triclinic SrCuAgGeS3Se in P1 | PET-OMAD-S (machine-learned potential) | lowest optical phonon frequency at Γ (imaginary shown as negative): 37.09 cm^-1
orthorhombic NbZr2TiN4 in Pmm2 | PBEsol | elastic Debye temperature θ_D: 722.2 K
orthorhombic CaAg2Ge2 in Fmmm | LDA | density of states N(E) averaged over approximately E_F ± 0.4 eV: 0.315 states/eV per atom
hexagonal Nb2AuC in P6_3/mmc | HSE06 | elastic stiffness coefficient c33: 324.0 GPa | elastic stiffness coefficient c44: 70.34 GPa | Poisson's ratio (Hill): 0.326 | v_L (polycrystal): 5.373 km/s | polycrystalline shear wave velocity: 2.733 km/s | elastic Debye temperature θ_D: 371.4 K
rhombohedral Na2SrPbBr6 in R3 | r2SCAN (remark: without LO-TO splitting) | highest-frequency Γ mode without LO–TO splitting: 155 cm^-1
KNaTl2I4 in P2/m | r2SCAN | atomic volume: 41.7 Å^3/atom
monoclinic Li2Hg2TeSe in C2/m | optPBE-vdW (remark: doubtful: the gap is so narrow that the bands may be inverted) | average electron effective mass: 0.21 m_e
tetragonal CsTaAs2 in I-42d | PBEsol | atomic volume: 37.2 Å^3/atom
trigonal CsRb2Br3 in P-3m1 | DD-r2SCANH | calculated minimum direct energy gap: 7.306 eV
monoclinic Zr2VN3 in C2/m | HSE06 | calculated energy band gap: 0.00 eV
Ti6Se5O in P-62m | HSE06 | bulk modulus: 141 GPa
tetragonal ordered PtTa0.75Nb0.25 in I4/mmm, on the lattice of Pt4NbV3 | r2SCAN | calculated energy band gap: 0.00 eV